DFT results

| compound | space group | case | theory | remark | result | experiment |
|---|---|---|---|---|---|---|
| CdAu2Pr | Fm-3m | +1.5% biaxial strain in the (001) plane | MACE-MPA-0 (machine-learned potential) | not the ground state | strain energy per atom 2.080 meV atom⁻¹; avg. in-plane stress (+ = tension) 0.973 GPa | - |
| Al2GaInP4 | R3m | +1.5% uniaxial strain along [0001], other dimensions held | GGA-PBEsol | - | orientationally averaged effective hole mass (harmonic average) 0.336 m_0; strain energy per atom 2.275 meV atom⁻¹; applied uniaxial stress (σ > 0 for tension) 2.315 GPa | - |
| EuSrO2 | P2/m | +2.4% uniaxial strain along [001] | GGA-PBE | - | longest O bond length in the first coordination shell 2.618 Å; average transverse strain -0.544 % | - |
| ordered Cd0.5Hg0.5Se | P-4m2 | +1% biaxial strain in the (001) plane | SevenNet-l3i5+D3(BJ) (machine-learned potential) | - | strain energy per atom 0.565 meV atom⁻¹; avg. in-plane stress (+ = tension) 0.308 GPa | - |
| MoSSe | P-6m2 | -1% uniaxial strain along [11-20] | LDA | - | average volume per atom 18.1 A^3/atom | - |
| Ni4CoNb3Si4 | Pm | - | PET-OMat-S (machine-learned potential) | - | average volume per atom 13.1 A^3/atom | - |
| SnSi11 | Cm | at 4 GPa | GFN1-xTB (tight binding) | - | average volume per atom 23.5 A^3/atom | - |
| SnMgO2 | P4mm | - | HSE06@PBE | - | computed band gap 2.24 eV | - |
| tetragonal rutile tin dioxide | - | at 8 GPa | LDA | - | computed band gap 1.54 eV | SnO2 (P42/mnm) at ambient pressure: band gap = 3.5 eV (approximate) |
| nickel arsenide | Cmc21 | - | revPBE | doubtful | heat of formation -0.18 eV atom⁻¹ | NiAs (hexagonal, P63/mmc): formation enthalpy = -0.373 eV/atom (298 K) |
| rock-salt NaF | Fm-3m | +1.5% biaxial strain in the (111) plane, other dimensions held | GGA-PBEsol | - | strain energy per atom 1.936 meV atom⁻¹; avg. in-plane stress (+ = tension) 1.612 GPa | - |
| delta-hafnium nitride | - | - | optB88-vdW | - | incompressibility 276 GPa | bulk modulus = 306 GPa (rock salt) |